Computed values

Q: What does WC give for rhombohedral Zn$_{3}$SnSe$_{3}$Te (R3m)?
A: The theoretical band gap is 0.00 eV.

Q: What does LDA+U give for cubic Co$_{4}$YNaO$_{8}$ (F-43m)?
A: The theoretical band gap is 2.25 eV.

Q: What does HSE12s give for tetragonal MnCuRbTe$_{2}$ (I-4m2) (-1.2% uniaxial deformation along [001])?
A: The theoretical band gap is 2.03 eV.

Task: estimate the PBEsol+DMFT result for orthorhombic CoFeSi (Pnma) (+2.4% (010) biaxial strain).
Answer: theoretical band gap 0.00 eV

Q: What does HSE06 give for Ga4PAsSb2 (Amm2) (at 1.5 GPa)?
A: The theoretical band gap is 0.80 eV.

Q: What does r2SCAN give for hexagonal AgLaO$_{2}$ (P6$_{3}$/mmc) (at the lattice parameters of GdAgO$_{2}$)?
A: The theoretical band gap is 3.35 eV.

Q: What does PBE0-1/3 give for orthorhombic Cd$_{2}$Mg$_{2}$Cs$_{4}$Sb$_{3}$As (Fmm2) (at 0.5 GPa)?
A: The theoretical band gap is 1.95 eV.

Q: What does PBEsol give for tetragonal Sn$_{3}$AlY$_{12}$ (P4/mmm) ([110]–[001] shear strain: +3.38%)?
A: The theoretical band gap is 0.00 eV.

Task: estimate the SCAN result for cubic HfC (hafnium carbide) (Fm-3m) (at the lattice parameters of TiC).
Answer: theoretical band gap 0.00 eV

Q: What does PBEsol+DMFT give for Mn5B2Sn (I4/mcm)?
A: The theoretical band gap is 0.00 eV.

Task: estimate the rVV10 result for triclinic C$_{16}$H$_{4}$F$_{6}$P$_{2}$Se$_{2}$ (P-1) (at 6 GPa).
Answer: theoretical band gap 0.74 eV

Task: estimate the LDA result for hexagonal TlHf$_{2}$C (P6$_{3}$/mmc) (-3% uniaxial deformation along [0001]).
Answer: theoretical band gap 0.00 eV

Q: What does r2SCAN give for tetragonal NiRu$_{4}$V$_{5}$ (P4/mmm)?
A: The theoretical band gap is 0.00 eV.

Q: What does rSCAN give for Zn6STe5 (P3m1)?
A: The theoretical band gap is 0.95 eV.

Q: What does r2SCAN+SOC give for tetragonal Ga$_{4}$Cu$_{3}$PdBa$_{2}$ (P-4m2)?
A: The theoretical band gap is 0.00 eV.

Task: estimate the r2SCAN result for monoclinic Zn$_{8}$S$_{6}$TeSe (Pm).
Answer: theoretical band gap 2.30 eV